* V3Te4Se2 (C2/m): r²SCAN+rVV10 (remark: the magnetic order is undecided) net magnetization 0.51 μ_B/atom
* tetragonal rutile stannic oxide: G0W0@r²SCAN, before the exciton calculated G₀W₀ quasiparticle gap (excitonic effects neglected) 3.31 eV
* tetragonal Au16Pd8La4H (No. 123), spin-paired calculation: r²SCAN heat of formation -0.52 eV per atom
* tetragonal MoCu2O4 (No. 141): HSE06 heat of formation -1.29 eV per atom